DFT (r2SCAN) gives CaSeO4 (space group Cmce) a calculated density of 3.67 g/cm3, an energy relative to competing phases of -112 meV atom⁻¹ and a cohesive energy of 4.48 eV/atom. As measured, CaSeO4 (tetragonal, I41/a) has a density of 3.93 g/cm³.